Computed values

K2CoSi3O9 [P63/m], (10-12) surface, on: anion by r²SCAN+U => E<sub>ads</sub>(H) on an anion -2.97 eV
Ba<sub>4</sub>Ru<sub>3</sub>O<sub>10</sub>(010) [No. 64] by r2SCAN => E<sub>ads</sub>(H) on an anion -0.71 eV
brownmillerite Sr<sub>2</sub>FeScO<sub>5</sub>(010), on: anion by r²SCAN+U => E<sub>ads</sub>(H) on an anion -1.78 eV
Lu<sub>2</sub>CrO<sub>6</sub>(001) [No. 15], on: anion by r2SCAN => E<sub>ads</sub>(H) on an anion -2.80 eV
La2NiIrO6 [P21/c], (011) surface by r²SCAN+U => E<sub>ads</sub>(H) on an anion -1.15 eV
BiScO4 [I41md], (100) surface, on: anion by r2SCAN => E<sub>ads</sub>(H) on an anion -2.36 eV
Na<sub>15</sub>W<sub>4</sub>O<sub>20</sub>(01-2) [No. 2], on: anion by r²SCAN+U => E<sub>ads</sub>(H) on an anion -2.61 eV
CoV(BO<sub>3</sub>)<sub>2</sub>(01-12) [No. 148], on: anion by r2SCAN => E<sub>ads</sub>(H) on an anion -0.69 eV
Sm2MnAlO6 [P21/c], (11-2) surface, on: anion by r²SCAN+U => E<sub>ads</sub>(H) on an anion -0.68 eV
Ra<sub>2</sub>CeOsO<sub>6</sub>(100) [No. 225], on: anion by r2SCAN => E<sub>ads</sub>(H) on an anion -1.15 eV
LiSr<sub>6</sub>La<sub>2</sub>V<sub>3</sub>O<sub>16</sub>(001) [No. 2], on: anion by r²SCAN+U => E<sub>ads</sub>(H) on an anion -1.19 eV
Mo6Sc2CuBiO24 (001) surface [P2_1], on: anion by r2SCAN => E<sub>ads</sub>(H) on an anion -2.06 eV
CuNbO<sub>4</sub>(11-1) [No. 13], on: anion by r2SCAN => E<sub>ads</sub>(H) on an anion -2.09 eV
RbCuMo2O8 [P-3], (01-12) surface, on: anion by r2SCAN => E<sub>ads</sub>(H) on an anion -1.84 eV
LuBiMg2O6 [P-1], (1-10) surface by r2SCAN => E<sub>ads</sub>(H) on an anion -1.08 eV
beta'-Mo<sub>9</sub>O<sub>26</sub>(010) by r²SCAN+U => E<sub>ads</sub>(H) on an anion -0.94 eV
Ba2Ti13O22 [Cc], (010) surface by r²SCAN+U => E<sub>ads</sub>(H) on an anion 0.10 eV
Ca<sub>3</sub>CeAgV<sub>3</sub>O<sub>13</sub>(010) [No. 2], on: anion by r²SCAN+U => E<sub>ads</sub>(H) on an anion -1.03 eV
MnSc3AlHf2Nb5O24 [P-1], (010) surface, on: anion by r2SCAN => E<sub>ads</sub>(H) on an anion -0.32 eV
HgIn<sub>15</sub>O<sub>24</sub>(11-1) [No. 13], on: anion by r2SCAN => E<sub>ads</sub>(H) on an anion -2.80 eV
NiTi3O8 [Cmmm], (100) surface, on: anion by r²SCAN+U => E<sub>ads</sub>(H) on an anion -2.68 eV
ThPa<sub>3</sub>NbV<sub>4</sub>Si<sub>3</sub>O<sub>28</sub>(001) [No. 1], on: anion, u: V 0 by r²SCAN+U with 0 eV on V => E<sub>ads</sub>(H) on an anion -1.70 eV
Ho<sub>2</sub>Te<sub>4</sub>O<sub>11</sub>(001) [No. 15] by r2SCAN => E<sub>ads</sub>(H) on an anion -0.22 eV
V<sub>7</sub>SiO<sub>20</sub>(100) [No. 2], on: anion by r²SCAN+U => E<sub>ads</sub>(H) on an anion -3.05 eV
PbGeO<sub>4</sub>(001) [No. 88], on: anion by r2SCAN => E<sub>ads</sub>(H) on an anion -1.74 eV
CdVO<sub>3</sub>(10-1) [No. 14], on: anion by r²SCAN+U => E<sub>ads</sub>(H) on an anion -0.86 eV
Lu6FeV5O24 [I-4m2], (100) surface, on: anion, u: Fe 0 by r²SCAN+U with 0 eV on Fe => E<sub>ads</sub>(H) on an anion -1.70 eV
ferroelectric LiNbO3 [R3c], (11-20) surface by r2SCAN => E<sub>ads</sub>(H) on an anion 0.50 eV
Gd<sub>4</sub>NiHf<sub>2</sub>O<sub>12</sub>(111) [No. 2], on: anion by r2SCAN => E<sub>ads</sub>(H) on an anion -2.59 eV
ZnFe2(SeO4)4 [P-1], (001) surface, on: anion by r²SCAN+U => E<sub>ads</sub>(H) on an anion -0.65 eV
V<sub>2</sub>SiO<sub>4</sub>(100) [No. 227] by r²SCAN+U => E<sub>ads</sub>(H) on an anion -0.56 eV
Rh<sub>2</sub>Mo<sub>3</sub>O<sub>12</sub>(01-12) [No. 148], on: anion by r²SCAN+U => E<sub>ads</sub>(H) on an anion -0.74 eV